First-principles data

Calculations on K at an interstitial site ($\mathrm{K_{i}}$) in 3C-SiC with r²SCAN yield a nearest-neighbor K-C distance (charge state +1) of 2.00 angstrom and a nearest-neighbor K-C distance (charge state 0) of 2.00 angstrom.